Compound; Functional; Remark; Energy of formation from CH4(g), NH3(g) and H2(g) [eV]
CH3N(CH2)CH3 on Cu(111); optB88-vdW//rev-vdW-DF2; the same calculation in rev-vdW-DF2 missed its lab check; 2.66
CHNH on Co(0001); optB88-vdW//rev-vdW-DF2; the same calculation in rev-vdW-DF2 missed its lab check; 1.18